Formula & Symmetry & System & Theory & Remark & Result \\
\hline
(110)-oriented CrW$_{8}$ surface & #139 & 13.2 Å thick film & HISS & doubtful: it includes the strain energy of another functional's geometry & surface energy 4.02 J/m2 \\
ScTi3 & Pmmn & (001) surface, 15.7 Å film & DFT-PBEsol & - & work function 3.47 eV \\
PtNb$_{2}$Si$_{2}$ & #12 & Au substituting for Pt (Au$_{\mathrm{Pt}}$), 1/6 substitution & GAM & doubtful: it includes the strain energy of another functional's geometry & substitution energy 2.05 eV \\
Pd2Cu2InSn & I4mm & (100) surface, 5.6 Å film & BEEF-vdW & doubtful: it includes the strain energy of another functional's geometry & surface energy 0.93 J/m2 \\
InRb$_{2}$Br$_{5}$ & #123 & - & PET-MAD-S 1.6 (machine-learned potential) & - & volume 38.7 Å³/atom \\
stannite CdAg$_{2}$GeSe$_{4}$ & - & Hg substituting for Ag (Hg$_{\mathrm{Ag}}$), 1/8 substitution & DFT-PBEsol & - & computed gap between filled and empty levels 0.000 eV \\
(010)-oriented PtGeSb surface & #14 & 6.4 Å thick film & DFT-PBEsol & - & density of states within about 0.2 eV of the Fermi level 0.207 states/eV per atom \\
LaAlPb2 & P-3m1 & - & DFT-PBEsol & - & bulk modulus 48 GPa \\